First-principles data

cubic diamond (C), interstitial Ti atom, each chemical potential set to the energy per atom of the pure element by HSE06 (remark: a lower state may be missing; a hybrid suits this metal reservoir poorly; not checked against measurements) -> E_form at the VBM (q = +2) 15.28 eV, E_form at the VBM (q = -2) 25.17 eV
w-Ga0.75Sc0.25N:Gd with Gd at 8.33% of cation sites, fully relaxed, single Ga32Sc12Gd4N48 SQS, single domain by LDA (remark: not checked against measurements) -> C11 270 GPa, C12 146 GPa, C13 124 GPa, C33 225 GPa, C44 71 GPa
CH3I adsorbed on bare Cu(111), coverage 1.14 per nm², intact by vdW-DF2 (remark: the same calculation in r2SCAN+rVV10 missed its lab check) -> ΔE_ads (negative means binding) -0.36 eV
Al at the coincidence interface of Mo(110) with TiN(001), one solute atom per 0.84 nm², matched at 12:10 surface cells, rotated by 26.2°, TiN strained by -1.9% and -4.1% by RPBE (remark: the same calculation in r2SCAN missed its lab check; an idealized interface, with no sites tried inside the TiN; the fracture surfaces are metastable) -> Rice-Wang change in work of separation per solute atom, solute on the TiN fracture surface (negative if embrittling) 1.88 eV